Computed values

tetragonal Ca1 H2 Pt1 (P4/mmm) | PET-OMAD, harmonic (on a structure that the potential relaxed and DFT didn't) | MLIP-predicted lowest ω_opt(Γ) (< 0 if imaginary) 153 cm⁻¹ | maximum phonon frequency at Γ from a machine-learned interatomic potential (no NAC) 1101 cm⁻¹ | MLIP-predicted frequency of the softest cell-doubling mode (negative for an unstable mode) 56 cm⁻¹ | wavenumber of the largest imaginary mode from a machine-learned force field (written as negative, 0 if absent) 0 cm⁻¹ | maximum phonon frequency (machine-learning potential) 1142 cm⁻¹ | ⟨ω_ph⟩ (ML potential) 499 cm⁻¹
Sc2MoC2N (P63/mmc), at: M | r2SCAN, harmonic | frequency of the lowest-lying optic mode at the Brillouin-zone centre (r²SCAN, imaginary taken as negative) 92 cm⁻¹ | highest zone-centre mode frequency from r²SCAN, neglecting LO–TO splitting 660 cm⁻¹ | ω_min at cell-doubling q-points (r2SCAN, negative if imaginary) -81 cm⁻¹ | largest imaginary phonon frequency (r2SCAN, given as negative, 0 if none) -81 cm⁻¹ | upper limit of the r2SCAN phonon spectrum 670 cm⁻¹ | softest M-point phonon frequency from the r2SCAN meta-GGA (imaginary given as negative) -81 cm⁻¹
Y4Sn3Si (Amm2) | DFT (r2SCAN) | net magnetic moment μ 0.00 μB/atom
KBCl4 (Pnma) | DFT (r2SCAN) | net magnetic moment μ 0.00 μB/atom